Computed values

Crystal, Symmetry, Theory, Result
Mn2FeRe2F15, R3c, r2SCAN+U, calculated density 5.01 g/cm3; energy above the convex hull of competing phases 11 meV/atom
NiMo2O6, C2/m, r2SCAN+U, cell volume per atom 10.9 Å3/atom
Ba2PaVO6, Fm-3m, HSE06, theoretical Eg (direct) 2.64 eV; calculated density 7.34 g/cm3; energy above the convex hull of competing phases -34 meV/atom
Ga2SiO3, P21, r²SCAN, enthalpy of formation -2.04 eV/atom